First-principles data

Bi<sub>3</sub>SbS<sub>3</sub>Te<sub>3</sub> [R3m], -1% [1-100] uniaxial strain by PBE+D3(BJ) -> volume 28.6 Å³ per atom